Computed values

The neutral O vacancy (next to 1 Co and 1 Ge) in Ba2 Co1 Ge2 O7 [P-421m] (24-atom cell, from the pure elements) was studied in HSE06 hybrid DFT (remark: doubtful: it includes the strain energy of another functional's geometry), where its formation energy equals 3.9 eV. Within r2SCAN meta-GGA, neutral Li in an interstitial position in As3 B5 P1 Sb1 [R3m] (40-atom cell, from the pure elements) is found to have a formation energy of 1.3 eV. Neutral H in an interstitial position in Fe1 Pt3 [P63/mmc] (24-atom cell) was studied in vdW-DF2, where its density of states within about 0.4 eV of the Fermi level equals 1.069 states/eV per atom, its spin polarisation near the Fermi level equals -33.73 %, its net spin moment of the cell equals 25 μB and its largest spin moment on one atom equals 3.016 μB. Within r2SCAN meta-GGA, sodium tetrathioarsenate [Pmn21] (remark: doubtful: two programs disagree under PBEsol) is found to have an extinction coefficient at 193 nm of 0.808. Within r2SCAN meta-GGA, In2 Mo1 O8 W1 [P-1] is found to have a mean distance from Mo to its 6 nearest neighbours of 2.024 Å. the (010) Al2 Ga1 P1 Sb2 surface [Cm] (4.2 Å film) was studied in HSE06 hybrid DFT, where its mean distance to the nearest neighbour equals 2.409 Å, its distance between the film's outermost nuclei equals 2.908 Å and its shortest distance between two atoms equals 2.291 Å. The neutral Sn vacancy (site 1 of 2) in Pd12 Sc1 Sn3 [P4/mmm] (32-atom cell, from the pure elements) was studied in r2SCAN meta-GGA, where its formation energy equals 3.4 eV. CdHg3S2Te2 [R3m] was studied in HSE06 hybrid DFT, where its calculated band gap equals 0.0 eV. Within PET-OMAD-S (machine-learned potential), the (11-20) Au1 In1 Sn2 surface [R3m] (4.3 Å film) is found to have a surface energy of 0.6 J/m2. Within HSE06 hybrid DFT, Se4 Si1 Zr1 [I41/a] is found to have a calculated band gap of 0.5 eV. Sn substituting for Pt in PtIn2 [Fm-3m] (1 in 8) was studied in OFR2, where its substitution energy equals 1.8 eV. the (010) Co1 Ni1 Zr2 surface [P21/m] (6.0 Å film) was studied in DFT (PBEsol), where its density of states within about 0.2 eV of the Fermi level equals 0.812 states/eV per atom. Within HSE06 hybrid DFT, a Sb atom occupying a Mg lattice site (site 3 of 3) in Cd2 Mg3 S8 Zn3 [Pm] (1 in 6) is found to have a calculated widest gap near the Fermi level of 0.726 eV, a calculated gap between filled and empty levels of 0.457 eV, a net spin moment of the cell of 1 μB and a largest spin moment on one atom of 0.290 μB. the (100) Co1 Ir2 surface [C2/m] (18.6 Å film) was studied in r2SCAN meta-GGA, where its surface energy equals 3.0 J/m2. the (10-10) Mg3 Rh2 Ru1 Sn3 surface [P-62m] (6.5 Å film) was studied in PET-OMat-S (machine-learned potential), where its surface energy equals 1.2 J/m2. Within HISS, the (001) Pt1 Si2 Zr1 surface [Cmcm] (7.8 Å film) is found to have a density of states within about 0.2 eV of the Fermi level of 0.370 states/eV per atom. Within r2SCAN+SOC, Li substituting for Pt in fluorite-type PtAl2 [Fm-3m] (1 in 16) (remark: doubtful) is found to have a substitution energy of 3.6 eV. The neutral As vacancy (next to 1 Al and 3 Ga) in Al5 As4 Ga3 P4 [R3m] (48-atom cell, from the pure elements) was studied in DFT (PBEsol), where its formation energy equals 3.2 eV. the (10-10) Ca2 Cu3 Zn1 surface [P63/mmc] (13.8 Å film) was studied in r2SCAN meta-GGA, where its surface energy equals 0.7 J/m2. Within DFT (PBEsol), the (010) As2 N1 Ni2 Sr2 surface [C2/m] (4.0 Å film) is found to have a surface energy of 1.0 J/m2. Sb substituting for Se (next to 3 Mn and 1 Ti) in Mn2TiSe4 [P1] (1 in 20) was studied in SevenNet-l3i5 (machine-learned potential), where its substitution energy equals 1.5 eV. Within GAM, the neutral In vacancy in Ca3 In1 O1 [Pm-3m] (35-atom cell) is found to have a density of states within about 0.4 eV of the Fermi level of 0.435 states/eV per atom. Within HSE06 hybrid DFT, a Br atom occupying a Te lattice site in titanium(II) telluride [Pnma] (1 in 16) is found to have a density of states within about 0.4 eV of the Fermi level of 0.408 states/eV per atom. A neutral As antisite on the Al site (site 1 of 4) in ordered Ga0.125Al0.875As [Amm2] (64-atom cell, from the pure elements) was studied in r2SCAN+D3(BJ) (remark: doubtful: it includes the strain energy of another functional's geometry), where its formation energy equals 2.7 eV.